HSE06 hybrid DFT predicts that Os2TaIn (Fm-3m) has a computed E_g (direct) of 1.01 eV.